Calculated properties

Si on Hf's site near the interface of HfO2 on Si(001), 2.9 Å into the amorphous HfO2 from interface 2, the lower (001) face of Si against HfO2, at a site bonded to 6 O
functional: HSE06 hybrid DFT
remark: one site in one model; shallow levels aren't counted; includes a wider rearrangement of the stack
equilibrium charge state for any Fermi level position in the Si gap: 0.00 e

ZnO (P63mc) with Bi on 1.39% of the Zn sites (5.9×10²⁰ cm⁻³), periodic array of neutral dopants, at the undoped r2SCAN lattice, no spin-orbit coupling
functional: TASK on r2SCAN geometries
remark: not checked against measurements
Fermi energy EF above the conduction-band minimum (CBM): 0.694 eV

am-Ga2O3, Ga atom (neighbours O at 1.87, 1.92, 1.94 and 2.09 Å; H at 1.78 Å; nearest metal Ga at 2.91 Å; 1.78 Å from the defect) at an O vacancy holding one H (charge +1; as H on metal; the missing O was bonded to 3 Ga; nearest metals Ga at 1.8 Å, Ga at 2.2 Å, Ga at 2.3 Å, Ga at 3.1 Å and Ga at 3.6 Å)
functional: r2SCAN meta-GGA
remark: not checked against measurements; a learned potential made the glass; without the cell's charged background, about 0.2 eV higher per unit of positive charge; with the core hole its sign may differ
initial-state Ga 1s core-level binding energy shift relative to the Ga average in the defect-free film: 0.59 eV
defect-induced initial-state shift in the Ga 1s binding energy of the same atom: 0.48 eV

amorphous In-Zn-O with In:Zn = 5:1, O atom (bonded to 2 In and 2 Zn at 1.99 to 2.19 Å), undefected host, quenched structure no. 3
functional: r2SCAN meta-GGA
remark: such values missed their lab check; a learned potential made the glass
C_Q (e²qQ/h) of ¹⁷O: 1.31 MHz
EFG asymmetry parameter η: 0.62

amorphous GeSe, one He atom
functional: transition-state theory on r2SCAN+rVV10
remark: not checked against measurements; a learned potential made the glass; uncertain by an order of magnitude or more; a real film may be far more permeable
5-cell median of log₁₀ permeability at 25 °C in the dilute limit, with permeability in mol·m/(m²·s·Pa): -24.7
5-cell median of log₁₀ permeability at 200 °C in the dilute limit, with permeability in mol·m/(m²·s·Pa): -20.5
5-cell median of log₁₀ permeability at 400 °C in the dilute limit, with permeability in mol·m/(m²·s·Pa): -18.4

W(110) (clean surface), C atom (in C12H30MoN4; bonded to 3 H and C; one of 6 alike) of reacted Mo(NtBu)2(NMe2)2 (split into C10H24MoN3 (on W) and C2H6N (on W)), areal coverage of 0.67 per square nanometer
functional: RPBE ΔSCF on r2SCAN+rVV10 geometries
remark: its lab check passed, but had no case like this; other products may be lower
C 1s core-level binding energy (CLBE, Fermi-level reference, aligned to one measured peak): 284.36 eV

bare (111) face of Cu, one impact of a neutral 25 eV F atom, normal incidence, impact line 0.71 Å from one top Cu atom and 1.90 Å from another top Cu atom, slab at 0 K, at peak force on the projectile
functional: PBEsol on r2SCAN geometries
remark: not checked against measurements; one trajectory, not a mean
potential energy change ΔE_pot from the resting slab and far-off projectile: 10.47 eV

GaN(10-10), with one OH on each top Ga and one H on each top N, recoil ejection of OH from the surface, kick along the outward normal to the group OH as a whole, which has 1 O-Ga bond to the surface and whose O lies 0.48 Å below the highest atom, 0.99 nm² cell at 0 K
functional: PBEsol on r2SCAN geometries
remark: not checked against measurements
ΔE for removal of neutral OH to infinity (all atoms frozen): 5.22 eV

a-InGaZnO (In:Ga:Zn = 2:1:1), O atom (bonded to 2 In and 1 Ga; 2.51 Å from the defect) at an O vacancy holding two H (charge 0; as two H on metals; the missing O was bonded to 1 In, 2 Ga and 1 Zn; nearest metals Ga at 1.7 Å, Zn at 1.8 Å, In at 2.2 Å, Ga at 3.1 Å and In at 3.7 Å)
functional: HSE06 on r2SCAN geometries
remark: such values missed their lab check; a learned potential made the glass; the sign means little, as η is near 1
C_Q (e²qQ/h) of ¹⁷O: 4.71 MHz

OH-terminated amorphous InGaZnO4 (6.9 OH nm⁻²), band of the skeletal bend at N bonded to two C and Si (mixed with the torsion of CH3 bonded to C; skeletal bend at CH2 bonded to C and N; the 3rd highest in wavenumber of 3 such; one mode per cell) at the reacting site before the step O-SiH2(NEt2)* + H2O → O-SiH2(OH)* + HNEt2 (earlier: SiH2(NEt2)2 binds at O-H and loses NEt2 as HNEt2), in-plane cell area of 1.2 nm²
functional: rev-vdW-DF2
remark: not checked against measurements; one small patch, and a learned potential made the glass
IR intensity per cell with the field normal to the surface: 0.6 km/mol

Si, complex formed by Au at a substitutional site and the vanadium interstitial, charge -1, spin 3/2, about C3v symmetry, nucleus: Si with 4 Si at 2.32 to 2.36 Å, 4.81 Å from the atom with the most spin, mean of 3 alike
functional: r2SCAN on HSE06 geometries
remark: sensitive to the k-mesh
net unpaired spin inside the atomic Voronoi polyhedron: 0.018 electrons

F-43m InP containing 6.1×10²⁰ cm⁻³ of Mn_In defects (3.12% of In sites), periodic array of neutral dopants, undoped r2SCAN+rVV10 lattice, site symmetry -43m, no SOC
functional: TASK on r2SCAN geometries
remark: not checked against measurements
band velocity at the Fermi surface normalized to the undoped band's (corrected for the dopant array's band folding): 0.94
fraction of spectral weight remaining in the unfolded band at the Fermi surface (FS): 83 %
fraction of the band's weight on manganese at the Fermi surface: 7.9 %
projected weight of the undoped band on the atom to be replaced, at the Fermi surface: 0.8 %

a-InGaZnO (In:Ga:Zn = 1:3:2), O atom (of those within 4 Å) whose 1s level changes most at an O vacancy holding two H (charge 0)
functional: r2SCAN meta-GGA
remark: such values missed their lab check; a learned potential made the glass; some sites aren't minima in HSE06; some sites include a lasting rearrangement of the glass
absolute value of C_Q(¹⁷O), averaged over 8 sites: 4.22 MHz
¹⁷O NMR quadrupolar coupling magnitude abs(C_Q), lowest of 8 sites: 2.69 MHz
largest absolute ¹⁷O quadrupole coupling constant C_Q among 8 sites: 5.46 MHz
1σ width of the distribution of oxygen-17 quadrupolar coupling (C_Q) magnitudes over 8 sites: 1.01 MHz

amorphous Ga-Zn-O with Ga:Zn = 5:1, Ga atom (bonded to 4 O; 3.46 Å from the defect) at an O vacancy holding one H (charge +1; as H on metal; the missing O was bonded to 3 Ga; nearest metals Ga at 1.7 Å, Ga at 1.8 Å, Ga at 2.6 Å, Ga at 3.3 Å and Ga at 3.4 Å)
functional: r2SCAN meta-GGA
remark: such values missed their lab check; a learned potential made the glass; includes a lasting rearrangement of the glass
C_Q(⁷¹Ga): -13.3 MHz
EFG asymmetry parameter η: 0.45

Ta(110) whose terrace holds 0.8 Cl atoms per nm², etch step *TaOCl + *Cl → TaOCl2(g) (the Ta is an adatom, and takes Cl from the terrace), surface area of 1.23 nm² per cell
functional: rev-vdW-DF2//r2SCAN+rVV10
remark: not checked against measurements; a higher saddle may lie on the way; the open-shell product is less sure
effective barrier including desorption, defined as the largest rise from any state to a later state: 5.28 eV

wurtzite AlN (P63mc), Sc on Al's site next to interstitial N, charge -3, Cs symmetry
functional: r2SCAN meta-GGA
average N–Al bond length (3 bonds of the defect N, 72-site supercell, single k-point): 1.943 Å
total spin moment m_spin: 0 μB

hydrogen transfer from adsorbed CH2 to the Si-terminated HfSi(210) surface (b < c < a setting) to form adsorbed CH
functional: rev-vdW-DF2
carbon-hydrogen distance in the activated complex (bond being broken): 1.73 Å
rigid-slab imaginary frequency at the first-order saddle point, given as a positive number: 1089 cm-1
net charge on the adsorbate at the saddle point (Bader partitioning): -1.64 e
ZPE difference between transition state and initial state: -0.13 eV

monoclinic HfO2 (P21/c), Ni interstitial, total magnetic moment 1 μB for q = -1 and 0 μB for q = -2
functional: DD-r2SCAN
remark: one charge is never the lowest (negative U); a lower electronic state was found; one vibration describes it poorly; such values missed their lab check
Huang–Rhys factor in charge state -1, starting from the geometry of charge state -2: 58
effective vibrational quantum ħΩ at charge -1 along the generalized coordinate Q between charge states -1 and -2: 29 meV
Huang–Rhys factor in charge state -2, starting from the geometry of charge state -1: 54
effective vibrational quantum ħΩ at charge -2 along the generalized coordinate Q between charge states -1 and -2: 23 meV

SiH3Cl* → SiH3* + Cl* step on Si-terminated TaSi2(10-12) at a N(CH3)2 precoverage of 3.9 nm⁻², in-plane cell area 1.53 nm²
functional: optB88-vdW//rev-vdW-DF2
remark: not checked against measurements; a pose with a barely broken bond is lower; an adsorbed state may be short-lived; the surface itself rearranges; the layer rearranges into a higher form than its reference, and a lower one may exist
reaction energy with each species adsorbed separately: -0.24 eV

quartz (SiO2) (P3221), complex formed by Zr replacing Si and an O vacancy, total magnetic moment 0 μB for q = 0 and 1 μB for q = -1
functional: r2SCAN meta-GGA
remark: such energies were too low in their lab check
vertical photoionization energy for electron emission from charge state -1: 1.81 eV
classical (Franck-Condon) emission energy for radiative hole capture at charge -1: 4.80 eV

rutile TiO2, complex formed by Ga replacing Ti and the H interstitial, charge -1, spin 1/2, about C1 symmetry, nucleus: Ti with 6 O at 1.86 to 2.05 Å, 2.88 Å from the atom with the most spin
functional: r2SCAN on HSE06 geometries
remark: hardly checked against measurements for such a metal; much of the isotropic part may be the PAW potential's error; the orbital term is left out, and may be large; in a test radical the isotropic part was over 25% off the all-electron value
isotropic HFCC of titanium-47: 1.05 MHz

substitutionally Cl-doped w-CdS (P6_3mc), Cl on 6.25% of the S sites, 1.2×10²¹ cm⁻³, periodically repeated neutral impurity, at the pure host's r2SCAN+rVV10 lattice constants, SOC not included
functional: TASK on r2SCAN geometries
remark: not checked against measurements
EF relative to the CB edge (undoped host, rigid bands, equal number of added electrons): 1.203 eV
D(EF) for rigid bands of the pure host at matched electron density: 2.4e+21 per eV per cm³

gas-phase conversion of NbHF4 to NbH2F3 via protonolysis by H2 with release of HF
functional: ωB97X-D3(BJ)
Nb–F interatomic distance for the bond that reacts in the first reactant: 1.86 Å
Mayer bond order of the reacting Nb-F bond in the first reactant: 0.95
q_Hirshfeld(Nb) in the first reactant: 1.05 e
d(H–H) of the reacting bond in the second reactant: 0.76 Å
Mayer bond order of the reacting H–H bond in the second reactant: 1.00

wet-etch step in which HF in water breaks the Sn-O bond of the SnO2 cluster model Sn(OH)3-OSn(OH)3, 6 additional explicit water molecules, 1 M etchant, pathway in which the metal first binds the incoming group
functional: ωB97M-V/C-PCM//B3LYP-D4
remark: this method missed its lab check; includes the metal's uptake of water; the metal may hold too few waters; forms with a further bridge, which can be much lower, were left out
ΔGRC relative to isolated reactants (T = 25 °C): -124.0 kJ mol⁻¹
ΔG_TS1 vs. isolated reactants (Sn–F bond making plus 2 H transfers, T = 25 °C): -84.3 kJ mol⁻¹
G(first intermediate) − G(separated reactants) at 25 °C (intermediate with the bond intact and a new non-water group on the metal): -155.6 kJ mol⁻¹
relative Gibbs energy ΔG of INT2 (bond uncleaved, incoming non-water group bound to the metal, 25 °C, separated reactants as zero): -96.0 kJ mol⁻¹
relative Gibbs energy of the post-reaction complex (25 °C, separated reactants as zero): -126.5 kJ mol⁻¹

atomic I adsorbed on Ru(0001) precovered with 1.3 dmbd per nm², 1.59 nm² cell, dmbd: 2,3-dimethylbutadiene
functional: r2SCAN+rVV10//rev-vdW-DF2
remark: the same calculation in rev-vdW-DF2 missed its lab check on clean surfaces
adsorbate binding energy (negative = attractive): -3.80 eV

gaseous GeI4, name: germanium tetraiodide
functional: binary-encounter-Bethe (BEB) theory on G0W0 levels//ωB97X-D3(BJ)
remark: not checked against measurements
electron energy E_max at peak ionization cross section: 52 eV

GaAs, complex formed by Si replacing As and an As vacancy, charge +1, spin 1/2, about Cs symmetry, nucleus: As with 4 Ga at 2.45 to 2.48 Å, 2.45 Å from the atom with the most spin
functional: r2SCAN on HSE06 geometries
remark: this charge is never the stable one; the isotropic part lacks core polarization; in a test radical the isotropic part was over 25% off the all-electron value
isotropic part of the ⁷⁵As hyperfine interaction: 39.3 MHz
⁷⁵As anisotropic HFCC (A∥ − A_iso)/2: 13.1 MHz

bare In0.5Ga0.5As(110), O atom (bonded to 2 O) of intact adsorbed O3, coverage 0.69 per nm²
functional: r2SCAN on r2SCAN+rVV10 geometries
remark: the alloy is an ordered stand-in; at best metastable, as a reacted form is lower; less sure, as electrons probably drifted into a level that the hole pulls down
Bader charge on O in the core-hole state, including the charge of the hole: -0.07 e
screening electrons gained by the adsorbate with the core hole (Bader count, which overstates charge transfer): 0.59

interstitial O near the interface of amorphous HfO2 on amorphous In2O3, 1.7 Å into the amorphous HfO2 from interface 2, bonded to 2 In + 1 O at charge +2, bonded to 2 Hf + 1 In at charge -2
functional: HSE06 hybrid DFT
remark: one site in one model; a metastable level; includes a wider rearrangement of the stack; the defect moves or rebonds away from this site; not converged with the cell's size; this method missed its lab check; includes rebonding
vertical transition level relative to the a-In2O3 valence band maximum, q = -1 → -2: 2.99 eV
relaxation energy after the vertical transition from charge -1 to -2: 1.85 eV
mass-weighted displacement ΔQ between charge states -1 and -2: 12.8 amu^½ Å

tetragonal MoSi2(110) ∥ α-quartz SiO2(0001) (O-terminated) coincidence interface with Sb on an Si site, ground-state solute site, one solute per 1.59 nm² of interface, lattice-matched at 9:7 surface cells with a 19° twist, SiO2 strained by 4.4% and 4%
functional: r2SCAN meta-GGA
remark: an idealized interface, with no sites tried inside the SiO2; the partner has distorted
solute-to-nearest-Mo distance for the Sb solute: 2.68 Å
solute-to-nearest-Si distance for the Sb solute: 2.71 Å
solute-to-nearest-O distance for the Sb solute: 3.18 Å
Bader charge of the Sb solute: -0.22 e
Voronoi atomic volume of segregated Sb: 22.2 Å³

C2H4 on pristine TiN(111) with an outermost Ti layer, coverage 1.08 per nm², reacted: split into C2H2 (on Ti) and 2 × H (on Ti), 2 C-H bonds opened
functional: vdW-DF2
remark: the same calculation in r2SCAN+rVV10 missed its lab check; other products may be lower
ΔE_ads, reactive, from the gas phase (exothermic < 0): -4.19 eV

a-InGaZnO (In:Ga:Zn = 3:1:2), O atom (neighbours Ga at 1.90 Å (which has 4 O), Zn at 1.98 Å (4 O), In at 2.13 Å (5 O); 1.72 Å from the defect) at an O vacancy (charge +2; the missing O was bonded to 3 In and 1 Ga; nearest metals Ga at 2.2 Å, In at 2.3 Å, In at 2.4 Å, In at 2.5 Å and Zn at 3.2 Å), broadened by 1 eV, energy scale aligned to the experimental peak of ZnO
functional: r2SCAN with a full core hole
remark: not checked against measurements; a learned potential made the glass
X-ray absorption cross-section σ at O K-edge peak 1 of 4: 1.51 Mb
oxygen K-edge photoabsorption cross section at peak 2 of 4: 0.55 Mb
σ_abs at the 3rd of 4 O K-edge peaks: 0.54 Mb
peak absorption cross section σ_peak at the oxygen K edge (4th peak out of 4): 0.36 Mb